Computed values

Task: estimate the r²SCAN+rVV10 result for the reaction O-SiHCl2* + H2O2 → O-SiHCl(OOH)* + HCl (co-reactant's ligand exchange; following O-H* + SiHCl3 → O-SiHCl2* + HCl; the grafted Si is bonded to one O of the surface) on α-cristobalite SiO₂(101) at a hydroxyl coverage of 4.9 nm⁻² (one OH per silanol Si) (1.63 nm² cell).
Answer: zero-point correction to the activation barrier (from the adsorbed state) -0.06 eV, zero-point correction to the transition-state energy (relative to the separated reactants) 0.02 eV, zero-point correction to the adsorption energy before reaction 0.08 eV and zero-point correction to the reaction energy (from the separated reactants to the separated products) -0.06 eV

Q: What does r²SCAN+rVV10 give for the reaction Si-H* + Ti(NMe2)4 → Si-Ti(NMe2)3* + HNMe2 (ligand exchange on a hydrogen-ended surface) on Si(100)-(2×1), with one H on each dimer atom (1.18 nm² cell) (remark: the saddle covers only part of the step)?
A: The zero-point correction to the activation barrier (from the adsorbed state) is -0.03 eV and the zero-point correction to the transition-state energy (relative to the separated reactants) is -0.02 eV.